formula  functional  shortest interatomic distance to O at the equilibrium adsorption site (lowest in energy) [Å]  perpendicular height over the clean surface's highest atom, in the most favorable site [Å]  Bader charge q in the most favorable site [e]  adatom local spin magnetic moment, magnitude, by Hirshfeld analysis at the energetically most favourable site [μ_B]
Au monomer on bare MgO(100)  r2SCAN+rVV10  2.20  2.18  -0.31  0.72